First-principles data

When a free-standing (110) film of 8 cation layers cut from polar orthorhombic (Pca21) HfO2 (polar axis c, with 3 × (O replaced by NH) on each face per 36 Å² cell) is calculated with one-shot HSE06 on r2SCAN+rVV10 orbitals and geometries (remark: not checked against measurements; sensitive to the arrangement of H), the change in ionisation energy from the bare film (from the bulk band edge, mean of both faces) is -0.03 eV.